Cd2SiO4 (C2/m) by MVS => calculated minimum direct band gap 1.782 eV
orthorhombic ScGaAl2N4 (Cmmm, orthorhombic) by B1WC => calculated minimum direct band gap 3.501 eV